Calculated properties

Task: estimate the r2SCAN result for CdMg3ZnS2Te3 [Cm].
Answer: lattice constant a 14.37 Å, lattice constant b 4.313 Å, lattice constant c 10.58 Å, density 4.083 g/cm³, mean distance to the nearest neighbour 2.529 Å and β of the conventional cell 120.1 °

Q: What does PBEsol give for RbCsHOCl [No. 1]?
A: The lattice constant a is 4.427 Å, the lattice constant b is 4.435 Å, the lattice constant c is 6.874 Å, the density is 3.421 g/cm³ and the mean distance to the nearest neighbour is 2.064 Å.